Calculated properties

With rev-vdW-DF2, we obtain for the reaction acac* + H2O* → Hacac* + OH* on Ru(10-11) (Hacac: acetylacetone (enol), acac: acetylacetonate) (remark: the saddle is mainly another motion than the bond's breaking) an O–H distance in the transition state, breaking bond of 1.52 angstrom, a length of the forming O-H bond in the transition state of 1.03 angstrom, a magnitude of the TS imaginary frequency with the slab atoms held fixed of 110 cm^-1, a Q_ads^TS (Bader, net) of -1.11 e and a ZPE correction to the forward barrier of 0.01 eV.